Simulation summary

compound & symmetry & method & remark & ω_max(Γ) [cm-1] \\
\hline
Fe2CoNi & P4mm & MACE-MPA-0 (machine-learned potential) & without LO-TO splitting & 234 \\